Computed values

Q: What does r²SCAN+rVV10 give for CaTiSb3 [Pbcm]?
A: The Ti NQCC (absolute value) is 17.3 MHz and the highest nuclear quadrupole resonance frequency of titanium is 3.70 MHz.